First-principles data

Task: estimate the SCAN result for cubic TaPtAl intermetallic (space group F-43m).
Answer: hole effective mass (harmonic mean over directions) 0.233 m_0

Task: estimate the DFT-LDA result for tetragonal LiRb2OCl (space group P4/mmm) (remark: doubtful).
Answer: hole effective mass (harmonic mean over directions) 1.370 m_0

Task: estimate the r2SCAN meta-GGA result for cubic mercury indium chloride (HgInCl) (space group F-43m).
Answer: hole effective mass (harmonic mean over directions) 0.151 m_0

Task: estimate the r2SCAN+D3(BJ)-ATM+SOC result for rhombohedral LaCsSeTe (space group R3m).
Answer: hole effective mass (harmonic mean over directions) 0.586 m_0

Q: What does GGA-PBEsol give for MgBe4CdTe6 (space group P3)?
A: The hole effective mass (harmonic mean over directions) is 0.362 m_0, the shear modulus (VRH average) is 24.90 GPa, the Hill-averaged Young's modulus is 64.17 GPa, the largest normal-mode wavenumber at the simulation cell's Brillouin-zone center is 475.6 1/cm, the ΔH_mix relative to Be5CdTe6 (P31m) and Mg5CdTe6 (P31m) is 41.32 meV per atom and the polycrystalline Poisson's ratio ν (Hill average) is 0.288.

Task: estimate the r2SCAN meta-GGA result for Rb5AgO2Te (space group P4/mmm) (remark: doubtful).
Answer: hole effective mass (harmonic mean over directions) 2.131 m_0

Q: What does TASK give for B5N4P (space group I-4)?
A: The hole effective mass (harmonic mean over directions) is 0.494 m_0.

Q: What does GGA-PBEsol give for orthorhombic zinc nickel oxide (ZnNiO2) (space group Pmmm) (remark: doubtful)?
A: The hole effective mass (harmonic mean over directions) is 1.479 m_0.

Q: What does HSE06 hybrid DFT give for monoclinic KCP (space group Cc) (remark: doubtful)?
A: The hole effective mass (harmonic mean over directions) is 5.331 m_0.

Task: estimate the DFT-LDA result for monoclinic Al2AsPSe8 (space group C2) (remark: doubtful: the gap is so narrow that the bands may be inverted).
Answer: hole effective mass (harmonic mean over directions) 0.546 m_0

Q: What does HSE06 hybrid DFT give for tetragonal ReAlSn intermetallic (space group I4mm) (remark: doubtful)?
A: The hole effective mass (harmonic mean over directions) is 0.410 m_0.

Task: estimate the PBEsol+D3 result for NaTlS (space group P3m1).
Answer: hole effective mass (harmonic mean over directions) 0.677 m_0

Q: What does SG4 give for monoclinic copper indium gallium oxide (Cu3In2GaO6) (space group C2/m) (remark: doubtful)?
A: The hole effective mass (harmonic mean over directions) is 6.301 m_0.

Q: What does GGA-PBEsol give for tetragonal sodium cadmium tin telluride (Na2CdSnTe4) (space group I-4)?
A: The hole effective mass (harmonic mean over directions) is 0.379 m_0.

Q: What does r2SCAN meta-GGA give for trigonal Sc3Ba3Ge2SbO14 (space group P321)?
A: The hole effective mass (harmonic mean over directions) is 4.296 m_0.

Task: estimate the r2SCAN meta-GGA result for cubic copper tin tungsten selenide (Cu6SnWSe8) (space group F-43m).
Answer: hole effective mass (harmonic mean over directions) 0.262 m_0

Q: What does r2SCAN+D3(BJ) give for monoclinic SiSe2O6 (space group P2_1/c)?
A: The hole effective mass (harmonic mean over directions) is 2.741 m_0 and the largest normal-mode wavenumber at the simulation cell's Brillouin-zone center is 888.6 1/cm.

Task: estimate the GGA-PBEsol result for Mg2CdZnS4 (space group I-42m).
Answer: hole effective mass (harmonic mean over directions) 0.484 m_0

Q: What does r2SCAN+D3(BJ) give for Mg2Cd2Zn2Se3S3 (space group P1)?
A: The hole effective mass (harmonic mean over directions) is 0.430 m_0.

Task: estimate the optB88-vdW result for tetragonal gold bismuth oxide (AuBiO4) (space group I-4) (remark: doubtful).
Answer: hole effective mass (harmonic mean over directions) 2.122 m_0

Q: What does WC give for ScTaN2O (space group Ima2)?
A: The hole effective mass (harmonic mean over directions) is 0.379 m_0.

Task: estimate the rMGGAC result for cubic ordered K0.5Li1.5O (space group Pn-3m) (remark: doubtful).
Answer: hole effective mass (harmonic mean over directions) 5.169 m_0

Task: estimate the GGA-PBEsol result for cubic rubidium magnesium rhodium hydride (RbMgRhH6) (space group F-43m) (remark: doubtful).
Answer: hole effective mass (harmonic mean over directions) 2.950 m_0

Task: estimate the GGA-PBEsol result for tetragonal lithium indium oxide (LiInO2) (space group I-42d).
Answer: hole effective mass (harmonic mean over directions) 0.837 m_0, shear modulus (VRH average) 22.35 GPa, Hill-averaged Young's modulus 60.82 GPa, C11 75.44 GPa and C12 67.92 GPa

Task: estimate the r2SCAN+D3(BJ) result for monoclinic PtZr2S4Se2 (space group C2/m).
Answer: hole effective mass (harmonic mean over directions) 0.504 m_0

Task: estimate the LAK result for monoclinic PtPdSrBaH8 (space group Cm).
Answer: hole effective mass (harmonic mean over directions) 1.526 m_0

Q: What does r2SCAN meta-GGA give for rhombohedral Ca2BaSeO6 (space group R-3) (remark: doubtful)?
A: The hole effective mass (harmonic mean over directions) is 3.127 m_0.

Q: What does TASK give for orthorhombic Cu2Na2SSe (space group Amm2) (remark: doubtful)?
A: The hole effective mass (harmonic mean over directions) is 0.570 m_0.

Task: estimate the r2SCAN+D4+SOC result for tetragonal ZnAg2SiTe4 (space group I-42m).
Answer: hole effective mass (harmonic mean over directions) 0.120 m_0

Q: What does GLLB-SC give for tetragonal magnesium cadmium mercury selenide (MgCd2HgSe4) (space group I-42m)?
A: The hole effective mass (harmonic mean over directions) is 0.299 m_0.

Task: estimate the HSE06 hybrid DFT result for orthorhombic MgLi2Br2Cl2 (space group Cmmm) (remark: doubtful).
Answer: hole effective mass (harmonic mean over directions) 1.099 m_0

Q: What does DFT-LDA give for tetragonal lead aluminum niobium oxide (Pb2AlNbO6) (space group I4/m) (remark: doubtful)?
A: The hole effective mass (harmonic mean over directions) is 0.429 m_0.